First-principles data

| Formula | Symmetry | Case | Theory | Remark | Result |
|---|---|---|---|---|---|
| olivine-type Mg<sub>2</sub>SnS<sub>4</sub> | - | In<sub>Sn</sub> defect | r2SCAN, against HSE06's band edges | - | donor CTL below the CB minimum 2.79 eV; dopant acceptor level above the VBM 0.74 eV; distance of the deepest charge transition level from the closer band edge 0.74 eV |
| YCu<sub>2</sub>ScTeSe<sub>3</sub> | P6<sub>3</sub>mc | H<sub>i</sub> defect | r2SCAN, against HSE06's band edges | - | donor CTL below the CB minimum 1.10 eV; distance of the deepest charge transition level from the closer band edge 0.17 eV; E<sub>A</sub> − E<sub>V</sub> 0.17 eV; E<sub>f</sub>(H_i⁺, E<sub>F</sub> = E<sub>VBM</sub>) 1.71 eV |
| AgHgTeI | Pmma | interstitial H | r2SCAN, against HSE06's band edges | relaxed again to a c axis 6% longer than its try's | donor CTL below the CB minimum 0.83 eV; E<sub>A</sub> − E<sub>V</sub> 1.34 eV; distance of the deepest charge transition level from the closer band edge 0.83 eV; E<sub>f</sub>(H_i⁺, E<sub>F</sub> = E<sub>VBM</sub>) 0.62 eV |
| Mg<sub>2</sub>CdZnS<sub>4</sub> | Pmn2<sub>1</sub> | P<sub>S</sub> defect | r2SCAN, against HSE06's band edges | - | donor CTL below the CB minimum 2.81 eV; E<sub>A</sub> − E<sub>V</sub> 1.48 eV; distance of the deepest charge transition level from the closer band edge 1.48 eV; peak position of the acceptor luminescence band 1.47 eV; classical capture barrier 0.91 eV |
| HfB<sub>2</sub>O<sub>5</sub> | P2<sub>1</sub>/c | Cu<sub>i</sub> defect | r2SCAN, against HSE06's band edges | - | donor CTL below the CB minimum 0.03 eV; distance of the deepest charge transition level from the closer band edge 3.01 eV |
| LiCu<sub>2</sub>MgAlTe<sub>4</sub> | Pnma | H<sub>i</sub> defect | r2SCAN, against HSE06's band edges | - | donor CTL below the CB minimum 1.54 eV; E<sub>A</sub> − E<sub>V</sub> 0.55 eV; distance of the deepest charge transition level from the closer band edge 0.55 eV; E<sub>f</sub>(H_i⁺, E<sub>F</sub> = E<sub>VBM</sub>) 1.29 eV |
| YBi<sub>3</sub>O<sub>6</sub> | R-3 | Pb<sub>Bi</sub> defect | r2SCAN, against HSE06's band edges | - | donor CTL below the CB minimum 2.46 eV; distance of the deepest charge transition level from the closer band edge 1.04 eV; dopant acceptor level above the VBM 1.04 eV |
| Cu<sub>2</sub>Zn<sub>2</sub>Ge<sub>3</sub>I<sub>12</sub> | P-1 | Ga<sub>Ge</sub> defect | r2SCAN+rVV10, against HSE06's band edges | - | donor CTL below the CB minimum 1.67 eV; E<sub>A</sub> − E<sub>V</sub> 1.05 eV; distance of the deepest charge transition level from the closer band edge 1.05 eV |
| ZnSiN2 | P-42c | interstitial Cl | r2SCAN, against HSE06's band edges | - | donor CTL below the CB minimum 1.47 eV; E<sub>A</sub> − E<sub>V</sub> 2.68 eV; distance of the deepest charge transition level from the closer band edge 1.47 eV |
| Cs<sub>3</sub>BiO | P3<sub>1</sub> | H<sub>i</sub> defect | r2SCAN+rVV10, against HSE06's band edges | - | donor CTL below the CB minimum 0.96 eV; E<sub>A</sub> − E<sub>V</sub> 0.30 eV; distance of the deepest charge transition level from the closer band edge 0.30 eV; E<sub>f</sub>(H_i⁺, E<sub>F</sub> = E<sub>VBM</sub>) 0.47 eV |
| Ge5As4 | P21/m | In on Ge's site | r2SCAN, against HSE06's band edges | - | donor CTL below the CB minimum 1.81 eV; indium acceptor ionization energy 0.46 eV; distance of the deepest charge transition level from the closer band edge 0.46 eV |
| HfMo<sub>3</sub>Cl<sub>10</sub> | C2/m | S<sub>Cl</sub> defect | r2SCAN+rVV10, against HSE06's band edges | - | donor CTL below the CB minimum 3.56 eV; E<sub>A</sub> − E<sub>V</sub> 1.51 eV; distance of the deepest charge transition level from the closer band edge 1.51 eV; peak position of the acceptor luminescence band 1.98 eV; classical capture barrier 2.44 eV |